DFT results

PET-OMat-S+D3(BJ) (machine-learned potential) gives BiSbSTe2 in No. 160 a formation energy per atom of -0.27 eV atom⁻¹.

PET-OMat-S (machine-learned potential) gives a Bi dopant on a Sn site (BiSn) (site 2 of 2) in a sheet of ordered Sn0.75Si0.25S2 (1 in 6) an energy of substitution of 0.98 eV.

revPBE+D3(BJ) gives ordered Zn0.6Cd0.4S0.6Se0.4 in No. 8 an average electron effective mass of 0.12 mₑ.

r2SCAN+D3(BJ) gives a sheet of Sn3S4Se2 in C2/m (1 layer) an E_vac − E_VBM of 6.45 eV.